Formula	Space group	Case	Functional	E_vac − E_VBM [eV]
(10-11)-oriented trigonal Ba3OS2 surface	P-3m1, no. 164	top layer half a layer of Ba, then S, Ba and O, from the bulk band edges	r²SCAN+rVV10	3.89
(110)-oriented cubic Pb3P2S8 surface	P213, no. 198	top layer S, then half a layer of Pb2S4, S, P, S, Pb, Pb and S, from the bulk band edges	r²SCAN+rVV10	6.05
(001)-oriented tetragonal Ca4As2S surface	I-42d, no. 122	top layer half a layer of S, then 2 Ca, from the bulk band edges	hybrid DFT (HSE06)	4.00
YInO3	P63cm	(21-30) surface, ending in half a plane of O over 0.5 In (out of YInO), half a plane of O, YIn0.5O2 (out of YInO3) and YInO3, from the bulk band edges	hybrid DFT (HSE06)	6.50